{"compound": "substrate-free ZrO₂ film 2 cation layers thick, cut parallel to the (001) plane of the tetragonal P42/nmc crystal", "system": "indexed on a 3.6 × 3.6 × 5.2 Å cell, with 2 H2O taken up on each face per 26 Å² cell", "method": "LDA on r²SCAN+rVV10 geometries", "remark": "not checked against measurements; it may have no barrier to the lower form; only metastable", "total energy referenced to the bulk monoclinic (P21/c) crystal and isolated H₂O molecules at T = 0 K [meV per cation]": -340.9}
{"compound": "a free-standing (101) film of 8 cation layers cut from monoclinic (P21/c) HfO2", "system": "with 3 H2O taken up on each face per 41 Å² cell", "method": "r²SCAN+rVV10", "remark": "not checked against measurements", "total energy referenced to the bulk monoclinic (P21/c) crystal and isolated H₂O molecules at T = 0 K [meV per cation]": 24.1}
{"compound": "a free-standing (201) film of 8 cation layers cut from antipolar orthorhombic (Pbca) Hf0.5Zr0.5O2", "system": "indexed on a 10.0 × 5.2 × 5.1 Å cell, Hf and Zr in alternate planes, with 6 H2O taken up on each face per 75 Å² cell", "method": "LDA on r²SCAN+rVV10 geometries", "remark": "not checked against measurements", "total energy referenced to the bulk monoclinic (P21/c) crystal and isolated H₂O molecules at T = 0 K [meV per cation]": -101.2, "energy of the parent bulk crystal relative to the bulk monoclinic (P21/c) phase [meV per cation]": 26.8}